Task: estimate the optB86b-vdW on r2SCAN geometries result for Cd diffusion by exchange with a vacancy in CoSi₂ (cobalt disilicide) in Fm3̄m, #225 (Si-substitutional, in a pair with V_Si, rich limits at Δμ_i = 0 or zero vacancy formation energy, whichever is reached first, without other compounds) (remark: the same calculation in r2SCAN missed its lab check; a structure wasn't relaxed in its final electronic state; diffusion in real samples may be far faster).
Answer: activation energy of diffusion with equilibrium vacancies, Co-rich 2.29 eV and activation energy of diffusion with equilibrium vacancies, Si-rich 2.96 eV

Q: What does r2SCAN+rVV10//rev-vdW-DF2 give for Hf(N(CH3)2)2CpN adsorbed on Hf/N-terminated HfN(100) (remark: the same calculation in rev-vdW-DF2 missed its lab check)?
A: The E_form using solid Hf and CH₄, NH₃ and H₂ gases as references is 4.70 eV.

Task: estimate the r2SCAN-D4/SMD//B3LYP-D4 result for HF₂⁻ attack on a SiF₃-OSiH₃ cluster representing SiO₂ with Si–O bond rupture in aqueous medium (1 further explicit water, [etchant] = 1 M, associative path, not the lowest found) (remark: this method missed its lab check; rough, as a constrained structure stands in for a saddle; with so few waters the barrier may be far off).
Answer: ΔG‡ at 25 °C (maximum rise in G from the reactants or any prior minimum) 27.6 kJ mol⁻¹

Q: What does PBEsol on HSE06 geometries give for Li at the Mg position neighboring Li at the Mg position (Li_{Mg}–Li_{Mg}) in B1 magnesia (charge -1, spin 1/2, about C2v symmetry, nucleus: O with 6 Mg at 2.10 to 2.17 Å, 2.78 Å from the atom with the most spin) (remark: HSE06, which gave the structure, may spread the hole too far)?
A: The isotropic hyperfine interaction with the oxygen-17 nucleus is -6.46 MHz, the axial component of the ¹⁷O hyperfine tensor, (A∥ − A_iso)/2 is -16.2 MHz, the electric quadrupole interaction constant eQV_zz/h of O-17 is -1.80 MHz and the Voronoi spin population of the atom is 0.103 electrons.

Task: estimate the HSE06 hybrid DFT result for interstitial H near the interface of nitrided SiO2 on Si(110) (distance to interface 1 = 0.5 Å, in a-SiO₂, CN(N) = 1 at q = +1, CN(Si) = 1 at q = -1) (remark: one site in one model; shallow levels aren't counted).
Answer: stable charge q for E_V ≤ E_F ≤ E_C of Si 1 e

Q: What does r2SCAN+rVV10 give for an orthorhombic (Pca2_1) Hf₀.₅Zr₀.₅O₂(001) ferroelectric capacitor with O-terminated RuO₂(100) electrodes at zero bias (8 cation planes thick, ordered alloy, rutile RuO2 strained to fit the film, abrupt single-domain model, polarization counted from cubic fluorite, with 1/2 O removed for each outermost cation at its top interface, polarized away from the top interface) (remark: not checked against measurements; an energy is sensitive to spin; the reference film became distorted at an interface; includes any change in the interface's reconstruction)?
A: The energy of the oxygen-poor interface relative to the stoichiometric one (uncorrected, chemical potential set by O₂ at 0 K) is 2.24 eV per O removed.

Q: What does r2SCAN+rVV10 give for an isolated Mn adatom on Mg(0001) (remark: this method missed its lab check on barriers)?
A: The lowest hopping diffusion barrier is 0.015 eV.

Task: estimate the rev-vdW-DF2 on r2SCAN+rVV10 geometries result for the reaction Al-O + HCl → Al-Cl + H-O of one molecule with one Al-O bond in Al₂SiO₅ in the amorphous state (bond selected as typical, Al–O distance 1.91 Å, first shell of 6 O for the attacked Al and 3 Al for the leaving O, Al–O–Al angles involving the bond 95°, 164°) (remark: the same calculation in r2SCAN+rVV10 missed its lab check on reaction energies; a learned potential made the glass; other bonds change too; the search is unsure in glasses with a metal; the molecule falls apart with no barrier).
Answer: reaction energy relative to the gas-phase molecule and the pristine glass (negative = exothermic) 1.11 eV

Task: estimate the HSE06 hybrid DFT result for F at the O position neighboring Sr at the Zr position (F_{O}–Sr_{Zr}) in monoclinic zirconium dioxide (charge 0, spin 1/2, on the O site with 3 Zr at a mean 2.09 Å, about C1 symmetry, nucleus: Sr with 1 F at 2.30 Å and 6 O at 2.32 to 2.48 Å, part of the defect, 2.38 Å from the atom with the most spin) (remark: this charge is never the stable one).
Answer: C_Q(⁸⁷Sr) -66.0 MHz, η 0.86, Voronoi spin population of the atom 0.017 electrons, s contribution to the site's PAW-sphere spin magnetisation 0.007 electrons, local p-channel spin population (PAW-sphere projection) 0.010 electrons and d-orbital spin population in the atom's PAW sphere 0.010 electrons

Q: What does RPBE//rev-vdW-DF2 give for the reaction Rh(CH2CHCHCH2)(Cp)* → Rh(CH2CHCHCH2)* + (Cp)* on Rh(211) precovered with 1.7 (Cp) per nm² (1.78 nm² cell) (remark: the layer rearranges into a higher form than its reference, and a lower one may exist; the search may have missed a lower arrangement of the layer)?
A: The apparent activation energy relative to the gas-phase reactant is 0.65 eV.

Task: estimate the r2SCAN+rVV10 result for the band of the umbrella of CH3 bonded to Si (2 modes per cell) at the reacting site after the step O-H* + O-SiMe2(NMe2)* → (O)2SiMe2* + HNMe2 (earlier: SiMe2(NMe2)2 binds at O-H and loses NMe2 as HNMe2) on amorphous InGaZnO₄ surface model (OH coverage = 6.9 nm⁻²) (cell area 1.2 nm²) (remark: such values missed their lab check in r2SCAN+rVV10; one small patch, and a learned potential made the glass; the product may have lower forms).
Answer: ω_harm (lowest mode of the band) 1243 cm-1, harmonic frequency ω of the band's highest-frequency mode 1264 cm-1, harmonic vibrational frequency for an electric field normal to the surface 1260 cm-1 and band position (harmonic, electric vector parallel to the surface) 1244 cm-1

Q: What does r2SCAN+rVV10//rev-vdW-DF2 give for CH₃ on MnP-type RhSi(011) (axes b < a < c), Si termination, precovered with 12.6 Si per nm² (surface cell area 1.58 nm²) (remark: the same calculation in rev-vdW-DF2 missed its lab check on clean surfaces; the search may have missed a lower arrangement of the layer)?
A: The E_ads (negative if bound) is -2.67 eV and the change in adsorption energy relative to the clean surface (positive = weaker binding) is -0.08 eV.

Q: What does DD-PBE0 on HSE06 geometries give for interstitial Rh (Rhᵢ) in 4H-silicon carbide (4H polytype, charge 0, spin 1/2, about C1 symmetry, nucleus: Si with 4 C at 1.85 to 2.01 Å and 1 Rh at 2.30 Å, 1.93 Å from the atom with the most spin)?
A: The Voronoi spin population of the atom is 0.000 electrons.

Task: estimate the r2SCAN+rVV10 result for the band of the antisymmetric C-H stretch of CH3 bonded to Ru (2 modes per cell) at the reacting site after the step InMe3 → InMe2* + Me* on Ru(0001), with a quarter layer of O in hcp hollows (2×2) (cell area 1.0 nm²) (remark: such values missed their lab check in r2SCAN+rVV10; the product may have lower forms).
Answer: ω_harm (lowest mode of the band) 3026 cm-1 and harmonic frequency ω of the band's highest-frequency mode 3061 cm-1

Task: estimate the HSE06-D3(BJ)//r2SCAN+rVV10 with a CCSD(T) cluster correction result for the reaction O-BH2* + H2O → O-BH(OH)* + H2 (co-reactant's ligand exchange; following O-H* + BH3 → O-BH2* + H2; the grafted B is bonded to one O of the surface) on α-cristobalite SiO₂(101) slab with 4.9 single Si–OH groups per square nanometer of surface (1.63 nm² supercell) (remark: not checked against measurements).
Answer: E_ads before reaction (negative = bound) -0.83 eV, ΔE_rxn (separated reactants → separated products) -1.31 eV, reaction energy ΔE from non-interacting reactants to adsorbed products, desorption not included -1.36 eV and desorption energy of the gas-phase product 0.05 eV

Task: estimate the BEEF-vdW on rev-vdW-DF2 geometries result for an ordered monolayer of the carboxylic acid C3H6O2 (R-COOH → RCOO* + ½ H2, R = ethyl) on bare Al(111) (remark: this kind of calculation missed its lab check).
Answer: packing density with the lowest energy per molecule among 3.63, 4.15 and 4.84 4.15 molecules/nm²